First-principles data

Compound & Space group & System & Method & Remark & Result \\
\hline
gaseous GaMe2(NCO) & - & name: (isocyanato)dimethylgallium & CCSD(T)//ωB97X-D3(BJ) & not checked against measurements & vertical ionization energy 10.05 eV; adiabatic ionization energy 9.48 eV; adiabatic electron affinity 0.57 eV; anion vertical detachment energy 1.60 eV \\
Ca-doped, O-deficient tetragonal HfO2 (P42/nmc) with Ca on 3.12% of cation sites and compensating vacancies on 1.56% of O sites & - & epitaxially strained to the (111) plane of the polar phase at +1% biaxial strain, in its own lowest-energy orientation, single Hf31CaO63 SQS & r2SCAN+rVV10 & this method missed its lab check; the tetragonal cell is distorted, and is tetragonal only on average & mean static permittivity (at fixed strain) 27.0; static permittivity normal to the film (at fixed strain, with its fourfold axis at about 55° to the film's normal) 25.6; lowest principal static permittivity (at fixed strain) 20.1; middle principal static permittivity (at fixed strain) 28.8; highest principal static permittivity (at fixed strain) 32.1 \\
amorphous InGaZnO4 of low density (5.53 g/cm³) & - & Zn atom (neighbours O at 1.87 and 1.98 Å; nearest metal Ga at 2.96 Å; 1.67 Å from the defect) with the most spin in its sphere at an O vacancy (charge +1; the missing O was bonded to 2 In, 1 Ga and 1 Zn; nearest metals Zn at 1.7 Å, Ga at 1.9 Å, In at 2.3 Å, In at 2.7 Å and Zn at 3.8 Å) & LAK on r2SCAN geometries & not checked against measurements; a learned potential made the glass; the isotropic part lacks core polarization; this form is never the stable one in HSE06 & isotropic ⁶⁷Zn hyperfine coupling 440 MHz; principal ⁶⁷Zn hyperfine value (smallest in size) 429 MHz; principal ⁶⁷Zn hyperfine value (middle in size) 429 MHz; principal ⁶⁷Zn hyperfine value (largest in size) 462 MHz \\
perovskite SrTiO3 with 1 Hf for Ti in 4 formula units & - & (110) film at -2% biaxial strain, space group P1 & DD-PBE0 on r2SCAN+rVV10 geometries & not checked against measurements; for one orientation of the dopants & calculated band gap 3.98 eV \\
conversion of adsorbed MoI2 and adsorbed hydrogen into adsorbed MoI and adsorbed HI on Mo(321) & - & - & optB88-vdW//rev-vdW-DF2 & the same calculation in rev-vdW-DF2 missed its lab check; no saddle, and the path may rise further; the top lies below the separated reactants or products & energy of the proposed path's top above the separately adsorbed reactants 2.08 eV \\
TaReSi & Ima2 & r2SCAN-relaxed structure, c < a < b & hybrid DFT (HSE06) & - & product ρλ of resistivity and mean free path (constant mean free path, along a) 55.0 ×10⁻¹⁶ Ω m²; product ρλ of resistivity and mean free path (constant mean free path, along b) 45.8 ×10⁻¹⁶ Ω m²; product ρλ of resistivity and mean free path (constant mean free path, along c) 75.3 ×10⁻¹⁶ Ω m²; product ρλ of resistivity and mean free path (constant mean free path, from the conductivity's mean over directions) 56.3 ×10⁻¹⁶ Ω m² \\
InCl2⁻ formation by electron attachment to gas-phase InHCl2 with loss of a neutral hydrogen atom & - & - & PBE0-D3(BJ)//ωB97X-D3(BJ) & not checked against measurements & thermochemical threshold energy at 0 K -0.50 eV \\
w-AlN & - & O interstitial defect (O_i), charge state -2, free-carrier scattering neglected, defect concentration 1 × 10²⁰ cm⁻³ & HSE06 (partly with r2SCAN force constants) + T-matrix and Boltzmann transport & the same calculation in r2SCAN missed its lab check on dopants that give free carriers; the defect's scattering is probably a little low & mean phonon-defect scattering rate (2 THz) 2.4 ns⁻¹; mean phonon-defect scattering rate (3 THz) 18 ns⁻¹; mean phonon-defect scattering rate (4 THz) 110 ns⁻¹; mean phonon-defect scattering rate (6 THz) 190 ns⁻¹; mean phonon-defect scattering rate (8 THz) 150 ns⁻¹; mean phonon-defect scattering rate (12 THz) 140 ns⁻¹ \\
non-crystalline In–Ga–Zn oxide with [In]:[Ga]:[Zn] = 4:2:3 & - & O atom (bonded to 3 In and 1 Zn; 2.91 Å from the defect) at interstitial H (charge +1; as a hydroxyl; nearest metals Zn at 2.4 Å, Zn at 2.5 Å, Ga at 2.6 Å, In at 2.7 Å and In at 2.8 Å) & LAK on r2SCAN geometries & such values missed their lab check; a learned potential made the glass; the sign means little, as η is near 1 & quadrupole coupling C_Q of ¹⁷O 0.91 MHz \\
F⁻ coordination to aqueous [CdF3(H2O)3]⁻ that releases H2O and forms [CdF4(H2O)2]²⁻ & - & - & PBE0-D3(BJ)/SMD//B3LYP-D4 with 12 explicit outer waters & the same calculation in ωB97M-V/SMD missed its lab check; the method's mean absolute error on like measurements is 2.2 log units & log10 of the binding constant at 25 °C -3.7 \\
reconstructed bare β-Ga2O3(010) after substitution of Br for O (0.7 O sites per nm², 2 Br per site) & - & 1.37 nm² supercell & HSE06//r2SCAN+rVV10 & a rebuilt layer, which a real surface needn't reach & shift of the vacuum level from the unmodified surface (against the potential deep in the slab) -0.88 eV \\
pristine InP(110) & - & reaction H2S(g) → SH* + H* (dissociative adsorption; SH goes to the In atom and H to the P atom) at two bonded surface atoms (bare In and bare P), cell area 1.47 nm² & r2SCAN+rVV10 & charges from the smooth valence density & Bader charge of the reacting P atom at the transition state -0.77 e; Bader charge of the reacting In atom at the transition state 0.96 e; Bader charge of the reacting S atom at the transition state -0.28 e; Bader charge of the reacting H atom at the transition state 0.10 e \\
interstitial O in amorphous In-Ga-Zn oxide (In:Ga:Zn = 1:3:2) & - & at a site where it rests at charge 0 as a peroxide ion, with O bonded to Ga at 1.87 Å, Zn at 2.06 Å, Zn at 2.44 Å, and O bonded to Zn at 1.94 Å, Zn at 1.99 Å, Fermi level at the conduction band minimum, against ½O2 & HISS & a learned potential made the glass; not checked against measurements, and a related check on crystals missed; a single hole may be bound too weakly; one site in one model & formation energy (charge -1) 0.40 eV \\
wurtzite GaN & P6_3mc & Pt interstitial defect (Pt_i), total magnetic moment 0 μB for q = +4 and 1 μB for q = +3 & HISS & one charge is never the lowest (negative U); such values missed their lab check & relaxation energy (charge +4, from the geometry of charge +3) 1.04 eV; Huang Rhys factor (charge +4, from the geometry of charge +3) 24; effective phonon energy (charge +4, along the +4/+3 configuration coordinate) 40 meV; relaxation energy (charge +3, from the geometry of charge +4) 1.06 eV; Huang Rhys factor (charge +3, from the geometry of charge +4) 25; effective phonon energy (charge +3, along the +4/+3 configuration coordinate) 39 meV \\
gaseous n-C5H12 & - & name: pentane & ωB97X-D3(BJ) & - & C-H bond length 1.103 Å; C-C bond length 1.528 Å \\
monoclinic ZrO2 & - & Rh incorporated on the Zr sublattice (RhZr), total magnetic moment 2 μB for q = +1 and 1 μB for q = 0 & DFT (r2SCAN) & such values missed their lab check & emission width at 0 K (electron capture at charge +1) 0.48 eV \\
adlayer of EtCp on Co/Si-terminated CoSi(100) & - & supercell area of 1.56 nm² & RPBE//rev-vdW-DF2 & not checked against measurements & mean formation energy per adsorbate (0.6 per nm², against CH4(g) and H2(g)) 7.87 eV; mean formation energy per adsorbate (1.3 per nm², against CH4(g) and H2(g)) 7.88 eV; mean formation energy per adsorbate (1.9 per nm², against CH4(g) and H2(g)) 8.06 eV; mean formation energy per adsorbate (2.6 per nm², against CH4(g) and H2(g)) 8.12 eV; mean formation energy per adsorbate (3.8 per nm², against CH4(g) and H2(g)) 8.69 eV \\
non-crystalline In–Ga–Zn oxide with [In]:[Ga]:[Zn] = 10:1:1 & - & nearest metal to an H on metal at interstitial H (charge -1) & HSE06 on r2SCAN geometries & such values missed their lab check, which had only other elements; a learned potential made the glass; some sites include a lasting rearrangement of the glass; most sites probably have a lower form & size of the quadrupole coupling C_Q of ¹¹⁵In (mean over 14 sites where that is In) 267 MHz; size of the quadrupole coupling C_Q of ¹¹⁵In (lowest of 14 sites where that is In) 188 MHz; size of the quadrupole coupling C_Q of ¹¹⁵In (highest of 14 sites where that is In) 403 MHz; scatter (1σ) of the size of the quadrupole coupling C_Q of ¹¹⁵In (over 14 sites where that is In) 64 MHz; size of the quadrupole coupling C_Q of ¹¹⁵In (mean over the 4 sites where it's bonded to 4 O and 1 H) 304 MHz; size of the quadrupole coupling C_Q of ¹¹⁵In (mean over the 10 sites where it's bonded to 5 O and 1 H) 251 MHz \\
ZnO & P6_3mc & wurtzite-type, stretched along [0001] with transverse and shear stresses relaxed to zero & RPBE & - & true tensile stress (at 1% tensile strain) 1.41 GPa; true tensile stress (at 2.5% tensile strain) 3.66 GPa; true tensile stress (at 5% tensile strain) 7.55 GPa; true tensile stress (at 7.5% tensile strain) 11.5 GPa; true tensile stress (at 10% tensile strain) 15.1 GPa; true tensile stress (at 12.5% tensile strain) 17.3 GPa \\
amorphous In-Ga-Zn oxide (In:Ga:Zn = 2:1:2) & - & O atom (bonded to 1 In and 3 Zn; 3.77 Å from the defect) at interstitial H (charge +1; as a hydroxyl; nearest metals Zn at 2.4 Å, Zn at 2.5 Å, In at 2.8 Å, Ga at 3.0 Å and In at 3.1 Å) & DFT (r2SCAN) & not checked against measurements; a learned potential made the glass; without the cell's charged background, about 0.2 eV higher per unit of positive charge; with the core hole its sign may differ & initial-state O 1s binding-energy shift (relative to its element's mean in the defect-free film) -0.05 eV; initial-state O 1s binding-energy shift (relative to the same atom without the defect) 0.08 eV \\
the gas-phase dissociation RuH2Cl⁻ → RuHCl + H⁻ & - & - & ωB97M-V//ωB97X-D3(BJ) & not checked against measurements; a ground state's spin is unsure & dissociation energy at 0 K 4.19 eV \\
wurtzite Al0.67Sc0.33N in which Si replaces 2.08% of the cations and C replaces 2.08% of the anions & - & cell and ions relaxed to zero stress, single Al31Sc16SiCN47 SQS cell & r2SCAN+rVV10 & - & effective coordination number of N 3.8; mean bond length of N 1.941 Å; effective coordination number of C 3.3; mean bond length of C 1.967 Å \\
Si4O5N2 glass & - & reaction Si-O + HF → Si-F + H-O of one molecule with one Si-O bond, attack at the Si of one SiO4 unit, 1.62 Å bond taken as typical, leaving O shared by 2 Si with a bridging angle of 131° & rev-vdW-DF2 on r2SCAN+rVV10 geometries & the same calculation in r2SCAN+rVV10 missed its lab check on reaction energies; a learned potential made the glass & reaction energy (from the free gas and the empty glass, negative if favourable) 0.35 eV \\
the aqueous cleavage of the Si-O bond of SiF3-OSi(CH3)3 (a cluster model of a silylated oxide or low-k film) by H3PO4 & - & 3 further explicit waters, etchant at 1 mol/L, associative path & r2SCAN-D4/SMD//B3LYP-D4 & this method missed its lab check; in ωB97M-V/SMD it lies below a neighboring minimum, so is no barrier from that side & Gibbs energy of the third transition state relative to the separated reactants (H transfer, 25 °C) 18.4 kJ/mol \\